DFT results

When the gas-phase oxidative addition Pt(PF3)3 + HI → PtHI(PF3)3 is calculated with PBE0-D3(BJ)//ωB97X-D3(BJ) (remark: the same calculation in ωB97M-V missed its lab check on activation energies; a lower saddle may exist; part of the path wasn't followed, so the barrier may be higher), the enthalpy change from the separated reactants to the singlet activated complex at 298 K is -20.4 kJ/mol.

We ran r2SCAN-D4//ωB97X-D3(BJ) (ωB97X-V for some structures) on the Ni(CH₂CHCH₂)(N(CH₃)₂) + SiH₃CH₂CHCH₂ product channel of the gas-phase Ni(CH₂CHCH₂)₂ + SiH₃N(CH₃)₂ reaction (remark: not checked against measurements) and found that its enthalpy of the singlet transition state for step 2 of 2 relative to the separated reactants at 298 K is 93.2 kJ/mol.